TASK on r2SCAN+rVV10 geometries gives a zero-bias MIM junction of FE Hf0.5Zr0.5O2(001) (Pca2_1) with W(110) on both sides (8 cation planes thick, ordered alloy, bcc W strained to fit the film, abrupt single-domain model, polarization counted from cubic fluorite, with 1 O removed for each outermost cation at its top interface) (remark: not checked against measurements; such voltages were far off in lab checks, mostly with the wrong sign) a V_built-in (top-electrode minus bottom-electrode electron barrier, zero electric displacement) of -0.82 V.